First-principles data

Compound; Case; Method; Remark; Result
amorphous InGaZnO4 quenched at 270 K/ps; O atom (bonded to 1 Ga and 3 Zn at 1.82 to 2.35 Å), pristine, quenched model 5; r²SCAN with semicore states; "such values missed their lab check; a learned potential made the glass"; ¹⁷O quadrupolar coupling constant C_Q 3.33 MHz
HfO2 in non-crystalline form; one Ne atom, at the top of the barrier for crossing a ring of 4 Hf and 4 O at one periodic cell's bottleneck, centred 1.47 Å from the nearest atom of the undisturbed structure, closest gas–glass contact Ne–O 2.12 Å; r²SCAN+rVV10; "a learned potential made the glass; bonds of the glass change"; "ω_harm of the guest (highest mode, fixed host) 470 cm^-1; 2nd highest harmonic frequency of the guest (host atoms fixed) 280 cm^-1"
amorphous SiO2 with 4.1 Si-CH3 per nm²; "surface Si atom (bonded to 2 O and C, and to Cl of the adsorbate; 1.9 Å below the adsorbate-free surface's top heavy atom) beside reacted ZrCl4 (split into Cl3Zr (on O) and Cl (on Si)), coverage 0.69 per nm²"; r²SCAN+rVV10; "one small patch, and a learned potential made the glass; other products may be lower"; "distance from Si to its nearest bonded O neighbour 1.62 Å; largest bond length d(Si–O) 1.65 Å; bonded Si–C distance 1.84 Å; r(Si_surf–Cl_ads) 2.05 Å"
the reaction RuOF4* → RuF4* + O* on Ru(0001); -; harmonic transition-state theory on rev-vdW-DF2; "this method missed its lab check on barriers; the saddle has no imaginary mode on a rigid slab"; "log₁₀ of the forward rate constant kf (s⁻¹) at 200 °C 12.2; log₁₀ of the forward rate constant kf (s⁻¹) at 300 °C 12.3; log₁₀ of the forward rate constant kf (s⁻¹) at 400 °C 12.3; 300 °C reverse rate constant per site at unit coverages, log10(k/s⁻¹) 5.3; log10 of the reactive sticking coefficient at 300 °C 0.0"